Calculated properties

| formula | space group | theory | remark | result |
|---|---|---|---|---|
| AlIn4As2P3 | Imm2 | SOGGA | - | me* 0.05 m₀ |
| TlHF2 | R-3m | PET-MAD-S 1.6 (machine-learned potential) | - | V/N 19.3 Å^3/atom |
| ZnRuNbHf | I4/mmm | PBEsol+DMFT | - | maximum dynamically screened moment of a d shell in the paramagnetic state 0.187 μ_B; highest instantaneous on-site magnetic moment of the d electrons 1.777 μ_B; quasiparticle mass renormalisation 1.143 |
| Tl4CdSb4Se | R3m | GGA-PBEsol | - | calculated Eg 0.00 eV |
| CuNaS | F-43m | PBEsol+D3(BJ) | - | lowest ω_opt(Γ) (< 0 if imaginary) 118.7 cm⁻¹ |
| HfGeP | P4/nmm | r²SCAN | - | electronic DOS in a window of about ±0.2 eV centered on the Fermi energy 0.295 states/eV per atom |
| Cu3SbS4 | P-43m | GGA-PBEsol | - | electronic DOS in a window of about ±0.2 eV centered on the Fermi energy 0.276 states/eV per atom; G_VRH 25.39 GPa; aggregate Young's modulus Y (VRH) 69.02 GPa; C11 103.6 GPa; C12 70.84 GPa; C44 34.05 GPa |
| CaB2SiO6 | R-3 | vdW-DF2 | doubtful: it includes the strain energy of another functional's geometry | formation energy from the elements -2.87 eV/atom |